Calculated properties

Zn2CdSe3 (Cc, monoclinic), temperature: 300, carriers: electrons, doping: 19
functional: r²SCAN
AMSET peak σS² along the most favourable axis divided by σS² along the least favourable axis at equal n-type doping and 300 K: 1.0
zT_max (n-type, 300 K, assumed κ_lat): 0.14
CBM deformation potential E_def: 5.5 eV
high-frequency dielectric constant used as input to AMSET: 6.5

CuIn3Se5 (P1), temperature: 300, carriers: electrons, doping: 19
functional: r²SCAN
AMSET peak σS² along the most favourable axis divided by σS² along the least favourable axis at equal n-type doping and 300 K: 1.2
zT_max (n-type, 300 K, assumed κ_lat): 0.17
CBM deformation potential E_def: 2.5 eV
high-frequency dielectric constant used as input to AMSET: 8.6

TiZnN2 (Pna21, orthorhombic), temperature: 300, carriers: electrons, doping: 19
functional: r²SCAN
AMSET peak σS² along the most favourable axis divided by σS² along the least favourable axis at equal n-type doping and 300 K: 1.7
zT_max (n-type, 300 K, assumed κ_lat): 0.32
CBM deformation potential E_def: 0.3 eV
high-frequency dielectric constant used as input to AMSET: 7.2
static dielectric constant used in AMSET: 14.7

GaInZnO4 (C2/m, monoclinic), temperature: 300, carriers: electrons, doping: 19
functional: r²SCAN
AMSET peak σS² along the most favourable axis divided by σS² along the least favourable axis at equal n-type doping and 300 K: 1.1
zT_max (n-type, 300 K, assumed κ_lat): 0.09
CBM deformation potential E_def: 5.8 eV
high-frequency dielectric constant used as input to AMSET: 4.1
static dielectric constant used in AMSET: 11.9
effective PO phonon energy ħω_PO: 66 meV